DFT results

| Crystal | Space group | Case | Functional | Result |
|---|---|---|---|---|
| cubic rubidium hexafluorotantalate | Fm-3m | - | DFT (r2SCAN) | lowest q = 0 optical phonon frequency ν_opt (minus sign if imaginary) 16.24 cm⁻¹; average electronic part of the relative permittivity 1.656; long-wavelength index of refraction (isotropic average) 1.287; birefringence Δn (n_e − n_o) 0.000 |
| NbIrAgPt | Pmmm | - | HSE03 | mean atomic volume 15.7 Å3/atom |
| wurtzite CdS | P63mc | +1.5% shear strain between [0001] and [1-100] | DFT-PBEsol | energy relative to the unstrained structure 0.265 meV/atom; shear stress component 0.225 GPa |
| hexagonal BiAgPb | P63mc | - | HISS | compression modulus 47 GPa |
| rhombohedral Sn2CuBa | R-3m | - | GAM | density of states N(E) averaged over approximately E_F ± 0.2 eV 0.449 states/eV per atom; average electron speed at the Fermi level 6.267 10⁵ m/s |
| calcium oxide | - | +2% biaxial strain in (110), no Poisson relaxation | PBEsol0 | lowest q = 0 optical phonon frequency ν_opt (minus sign if imaginary) 246.9 cm⁻¹ |
| trigonal Zn2MgS3 | P3m1 | under biaxial strain of +0.5% in the (0001) plane | hybrid DFT (HSE06) | calculated E_g (direct) 3.401 eV |
| hexagonal Zr2TiN3 | P63/mmc | - | DFT (r2SCAN) | density 5.686 g/cm^3; average nearest-neighbour interatomic distance 2.134 angstrom; lattice parameter a 3.696 angstrom; lattice parameter c 13.44 angstrom; mean bond length between the Zr site and its 4 nearest neighbours 2.144 angstrom |